DFT results

Calculations on Sc4C2S (space group Cmcm) with r2SCAN yield a G-modulus of 81.1 GPa, an elastic modulus of 199 GPa, a Poisson's ratio σ of 0.22, a mass density of 3.61 g/cm3, a bulk modulus −V(∂P/∂V) of 120 GPa and a Ranganathan–Ostoja-Starzewski anisotropy index of 0.13.

With r2SCAN, we obtain for DyPaMoO6 (space group #102) a Pa site magnetic moment without 4f moments of 0.08 μ_B and a Mo site magnetic moment without 4f moments of 1.04 μ_B.

With r2SCAN, we obtain for LaV2Fe9 (space group #166) a calculated band gap of 0.00 eV.

Calculations on Li2TcGaH6 (space group #8) with r2SCAN yield a main component Vzz of the EFG tensor at Li of 0.21 ×10²¹ V/m², a ηQ(Li) of 0.50, a magnitude of the Li quadrupole coupling constant of 0.207 MHz, a frequency of the uppermost Li NQR line of 0.108 MHz, a main component Vzz of the EFG tensor at Tc of 4.30 ×10²¹ V/m² and a ηQ(Tc) of 0.63.